Computed values

At the r2SCAN+rVV10 level, the reaction O-H* + SiHCl3 → O-SiHCl2* + HCl on amorphous Al2O3 with 7.2 OH per nm² (1.11 nm² cell) (remark: one patch of a glass that a learned potential made; other bonds change too; the slab has a lower form) shows a lower bound on the imaginary frequency of the transition state of 123 cm-1.

According to r2SCAN+rVV10, the reaction Mo(C6H6)2 → C12H11Mo* + H* (by C-H scission, and then H2O leaves to the gas, taking the surface's OH with it) on amorphous MoO3 with an OH density of 4.1 nm⁻², as a model of native Mo oxide (1.46 nm² cell) (remark: a structure isn't fully relaxed; its electronic state is in doubt; one patch of a glass that a learned potential made; other bonds change too) has a lower bound on the imaginary frequency of the transition state of 860 cm-1 and a ZPE(TS) − ZPE(separated reactants) of -0.08 eV.

According to r2SCAN+rVV10, the reaction Ru(acac)2(CO)2 → Ru(acac)(CO)2* + acac* (Ru(acac)2(CO)2 = bis(acetylacetonato)dicarbonylruthenium) on Co (0001), bare (1.47 nm² cell) has a lower bound on the imaginary frequency of the transition state of 90 cm-1.

According to r2SCAN+rVV10, the reaction N-H* + Al(iBu)3 → N-Al(iBu)2* + isobutane (Al(iBu)3 = triisobutylaluminium) on a-Si3N4 surface bearing 4.3 NH2 groups and 4.3 NH groups per nm² (2.33 nm² cell) (remark: one patch of a glass that a learned potential made; the slab has a lower form) has a lower bound on the imaginary frequency of the transition state of 932 cm-1 and a ZPE(TS) − ZPE(separated reactants) of 0.02 eV.